Calculated properties

Crystal; Case; Functional; Remark; Core-level Zn 2p3/2 binding energy (from the vacuum level of the adsorbate-free surface, calibrated to one measured line) [eV]
wurtzite (B4) ZnO with a bare (10-10) surface; "surface Zn atom (bonded to 3 O, and to O of the adsorbate; level with the adsorbate-free surface's top heavy atom) beside the adsorbed product of the step AlMe2(OiPr) → AlMe(OiPr)* + Me*, adsorbed at an areal density of 0.75/nm²"; r2SCAN ΔSCF on r2SCAN+rVV10 geometries; "its lab check passed, but had no case like this; its calibration, in a metal, may not carry over; the product may have lower forms"; 1026.23